{"compound": "AcMnN₂", "space_group": "Pmmn, No. 59", "method": "r2SCAN", "first-step weight loss due to N₂ release [%]": 4.5}